Task: estimate the r2SCAN result for Sr2AgO3 [Immm].
Answer: Ag 4d PDOS at E_F (states/eV/Ag atom) 0.22, Sr 4d PDOS at E_F (states/eV/Sr atom) 0.009 and O 2p PDOS at E_F (states/eV/O atom) 0.12

Task: estimate the r2SCAN result for Ba4Sn2O [#11].
Answer: Ba 5d PDOS at E_F (states/eV/Ba atom) 0.11, Sn 5s PDOS at E_F (states/eV/Sn atom) 0.010, Sn 5p PDOS at E_F (states/eV/Sn atom) 0.11 and O 2p PDOS at E_F (states/eV/O atom) 0.006

Task: estimate the r2SCAN result for La2Mg3Sn2 [#12].
Answer: La 5d PDOS at E_F (states/eV/La atom) 1.26, La 4f PDOS at E_F (states/eV/La atom) 0.10, Sn 5s PDOS at E_F (states/eV/Sn atom) 0.027 and Sn 5p PDOS at E_F (states/eV/Sn atom) 0.38

Q: What does r2SCAN give for Ru5Rh3 [#25]?
A: The Ru 4d PDOS at E_F (states/eV/Ru atom) is 0.80 and the Rh 4d PDOS at E_F (states/eV/Rh atom) is 1.02.